DFT results

| Crystal | Space group | Theory | Remark | LO phonon frequency at Γ [cm⁻¹] | expt. |
|---|---|---|---|---|---|
| indium monotelluride-II | - | RPBE | the same as its TO mode, since it is a metal in this method | 68.1 | - |
| K3YF6 | P21/c | r²SCAN | the highest of several in any direction | 470 | - |
| zircon-type ScPO4 | I41/amd | PBE | the highest of several in any direction | 1151 | - |
| pyrophanite (MnTiO3) | R-3 | PBE | the highest of several in any direction | 655 | - |
| monoclinic cupric oxide | - | HSE06+D3 | the highest of several in any direction | 682 | - |
| brucite magnesium hydroxide | - | PBE+D3 | the highest of several in any direction | 3744 | - |
| HgCr2S4 | Fd-3m | HSEsol | the highest of several | 396 | - |
| RbClO3 | R3m | revPBE+D3 | the highest of several in any direction | 968 | - |
| tetragonal YLF | - | PBE | the highest of several in any direction | 550 | - |
| orthorhombic molybdenum trioxide | - | r²SCAN+D3 | D3 may have made this false; the highest of several in any direction | 1063 | - |
| lithium trivanadate | P21/m, monoclinic | revPBE+D3 | the highest of several in any direction | 1038 | - |
| wurtzite beryllium oxide | P63mc, hexagonal | B3LYP | the highest of several in any direction | 1108 | zone-centre LO phonon = 1085 cm⁻¹ (wurtzite, single crystal, A1) |
| neodymium zirconate | Fd-3m, cubic | r²SCANh | the highest of several | 678 | - |
| orthorhombic terbium manganite | - | revPBE+D3 | the highest of several in any direction | 666 | - |
| tantalum(V) nitride | Cmcm, orthorhombic | r²SCAN | the highest of several in any direction | 954 | - |
| xenotime YPO4 | I41/amd | LDA | the highest of several in any direction | 1186 | - |